Simulation summary

| compound | space group | case | theory | remark | result |
|---|---|---|---|---|---|
| SiSn<sub>3</sub>Zr<sub>5</sub> | P6<sub>3</sub>/mcm, no. 193 | Sn<sub>Si</sub><sup>×</sup> center, 36 atoms/cell | HSE12 | - | density of states within about 0.4 eV of the Fermi energy 0.401 states/eV per atom |
| MoPt2-type Pt<sub>2</sub>W | - | Sb<sub>W</sub> center, sublattice concentration 1/9 | PBEsol | - | density of states within about 0.4 eV of the Fermi energy 0.509 states/eV per atom |
| hexagonal GeMn<sub>3</sub> | P6<sub>3</sub>/mmc, no. 194 | Ni<sub>Ge</sub> center, sublattice concentration 1/6 | LDA | - | density of states within about 0.4 eV of the Fermi energy 1.151 states/eV per atom; spin polarisation near the Fermi level -12.46 %; total spin magnetic moment of the cell 54.76 μB; highest spin moment of any atom 3.297 μB |
| NpIr2Si2 | P4/nmm | neutral Ir vacancy (4-fold site), 40-atom cell | LDA | not the ground state | density of states within about 0.4 eV of the Fermi energy 1.756 states/eV per atom; spin polarisation near the Fermi level 68.51 %; total spin magnetic moment of the cell 27.69 μB; highest spin moment of any atom 3.311 μB |
| AgCu<sub>2</sub>Ga<sub>2</sub> | P4/mbm, no. 127 | Pt<sub>Cu</sub> center, sublattice concentration 1/12 | vdW-DF-cx | - | density of states within about 0.4 eV of the Fermi energy 0.221 states/eV per atom |
| Pd3Sn2S2 | I213 | Sb substituting for Sn, 1 in 8 | HSE06 | - | density of states within about 0.4 eV of the Fermi energy 0.273 states/eV per atom |
| Pd7Ge | Fm-3m | - | TPSS | - | density of states within about 0.4 eV of the Fermi energy 1.128 states/eV per atom |
| Fe13Ge3 | Pm-3m | - | HSE06 | - | density of states within about 0.4 eV of the Fermi energy 0.338 states/eV per atom; spin polarisation near the Fermi level -31.35 %; highest spin moment of any atom 3.116 μB |
| Ba<sub>2</sub>CuO<sub>3</sub> | Immm, no. 71 | - | MS0 | - | density of states within about 0.4 eV of the Fermi energy 0.117 states/eV per atom |
| Ca4Ni3Bi8 | P-4m2 | neutral Ni vacancy (site 3 of 3), 30-atom cell | LDA | - | density of states within about 0.4 eV of the Fermi energy 0.628 states/eV per atom |
| CuGaLaMg | F-43m, no. 216 | Cd<sub>Mg</sub> center, sublattice concentration 1/8 | HSEsol | - | density of states within about 0.4 eV of the Fermi energy 0.353 states/eV per atom |
| O<sub>6</sub>PtRa<sub>2</sub>Sr | Fm-3m, no. 225 | Cs<sub>Ra</sub> center, sublattice concentration 1/8 | r2SCAN+SOC | - | density of states within about 0.4 eV of the Fermi energy 0.609 states/eV per atom |
| W3CrB4 | P1 | Ga substituting for B (site 4 of 4), 1 in 16 | OFR2 | - | density of states within about 0.4 eV of the Fermi energy 0.423 states/eV per atom |
| GeSi<sub>2</sub>Sr<sub>3</sub>Zn<sub>3</sub> | R32, no. 155 | - | optPBE-vdW | - | density of states within about 0.4 eV of the Fermi energy 0.361 states/eV per atom; ΔH<sub>mix</sub> relative to SrZnSi (P-6m2) and SrZnGe (P-6m2) -0.125 meV per atom |
| ordered Zr<sub>0.5</sub>Hf<sub>0.5</sub>SiBi | P4mm, no. 99 | - | r²SCAN | - | density of states within about 0.4 eV of the Fermi energy 0.372 states/eV per atom |
| Mg8In | I4/mmm | - | SG4 | - | density of states within about 0.4 eV of the Fermi energy 0.398 states/eV per atom |
| Ba<sub>2</sub>InOSr | P4/mmm, no. 123 | Rb<sub>Ba</sub> center, sublattice concentration 1/12 | r²SCAN | - | density of states within about 0.4 eV of the Fermi energy 0.611 states/eV per atom |
| RuPtNiAl3 | P4mm | neutral Ni-on-Pt antisite, 24-atom cell | SOGGA | - | density of states within about 0.4 eV of the Fermi energy 0.350 states/eV per atom |
| Al<sub>9</sub>Ga<sub>14</sub>InN<sub>15</sub>P<sub>9</sub> | P31m, no. 157 | - | OFR2 | - | density of states within about 0.4 eV of the Fermi energy 0.066 states/eV per atom |
| HfS<sub>2</sub>SnTe<sub>2</sub> | P3m1, no. 156 | - | LDA | - | density of states within about 0.4 eV of the Fermi energy 0.298 states/eV per atom |
| B<sub>2</sub>Mn<sub>6</sub>Si | Immm, no. 71 | V<sub>B</sub><sup>×</sup> center (10-fold site), 36 atoms/cell | HSE06 | - | density of states within about 0.4 eV of the Fermi energy 0.297 states/eV per atom; spin polarisation near the Fermi level -17.45 %; total spin magnetic moment of the cell 68.27 μB; highest spin moment of any atom 3.146 μB |
| Ti3CuPt2 | P4/mmm | - | BLYP | - | density of states within about 0.4 eV of the Fermi energy 1.157 states/eV per atom |
| AuCa<sub>2</sub>Pd | P4/mmm, no. 123 | - | HSE12 | - | density of states within about 0.4 eV of the Fermi energy 0.355 states/eV per atom |
| CaZrIr4Si4 | P4/mmm | Ru substituting for Ir, 1 in 12 | HSE06 | - | density of states within about 0.4 eV of the Fermi energy 0.255 states/eV per atom |